Ca4GeS5 (space group I4) | TPSS | formation energy -1.86 eV atom⁻¹
Ra2Sn (space group Fm-3m, #225) | DFT-r2SCAN | formation energy -0.60 eV atom⁻¹
GeRhRuTa (space group I-4m2, #119) | BEEF-vdW (remark: doubtful: it includes the strain energy of another functional's geometry) | formation energy -0.42 eV atom⁻¹
AgPtY (space group Cmcm, #63) | MACE-MPA-0 (machine-learned potential) | formation energy -0.83 eV atom⁻¹
NbO4Ru (space group P-42_1m, #113) | MACE-MPA-0 (machine-learned potential) | formation energy -1.96 eV atom⁻¹
La2AgSi3 (space group P-6m2) | DFT-PBEsol | formation energy -0.66 eV atom⁻¹
IrMo2ReTa4 (space group Pmmm, #47) | DFT (LDA) | formation energy -0.37 eV atom⁻¹
Ba4CaZn (space group P4/mmm, #123) | DFT (LDA) (remark: doubtful: it includes the strain energy of another functional's geometry) | formation energy 0.01 eV atom⁻¹
La5SnTe4 (space group I4/m) | MACE-MPA-0 (machine-learned potential) | formation energy -1.49 eV atom⁻¹
F3GaRb (space group P-1, #2) | MS0 | formation energy -2.60 eV atom⁻¹
SrCaMg4Ag8 (space group P4/mmm) | r2SCAN+D4 (remark: doubtful: it includes the strain energy of another functional's geometry) | formation energy -0.21 eV atom⁻¹
Al8Ir2Rh (space group Immm, #71) | DFT (LDA) (remark: doubtful: it includes the strain energy of another functional's geometry) | formation energy -0.65 eV atom⁻¹
Mg2ZrTiNi4Bi4 (space group I-4) | DFT-HSE06 | formation energy -0.45 eV atom⁻¹
B2CIr2La (space group I4/mmm, #139) | DFT-HSE06 (remark: doubtful: it includes the strain energy of another functional's geometry) | formation energy -0.64 eV atom⁻¹
Fr2NiH2F2 (space group Fmmm) | DFT-PBEsol | formation energy -1.17 eV atom⁻¹
CuIn3 (space group P2_1/m, #11) | PET-MAD-S 1.6 (machine-learned potential) (remark: doubtful) | formation energy 0.02 eV atom⁻¹
Ge2O8TaY (space group I-4m2, #119) | DFT (LDA) | formation energy -2.72 eV atom⁻¹
Mo6P4Zr (space group P-6m2, #187) | DFT-r2SCAN | formation energy -0.61 eV atom⁻¹
Al3In3S2Te4 (space group Cm, #8) | DFT-r2SCAN (remark: doubtful: it includes the strain energy of another functional's geometry) | formation energy -0.55 eV atom⁻¹
Al5HfRh6 (space group Cmmm, #65) | SOGGA (remark: doubtful: it includes the strain energy of another functional's geometry) | formation energy -1.04 eV atom⁻¹
CaGe2MnPd (space group I-4m2, #119) | DFT-r2SCAN | formation energy -0.63 eV atom⁻¹
Pt2S3Se5Te2 (space group P1, #1) | optB88-vdW (remark: doubtful: it includes the strain energy of another functional's geometry) | formation energy -0.15 eV atom⁻¹
Ti3CrN4 (space group R-3m) | DFT-r2SCAN | formation energy -1.66 eV atom⁻¹
MoPt2S12Sn2W (space group C2, #5) | r2SCAN+rVV10 | formation energy -0.51 eV atom⁻¹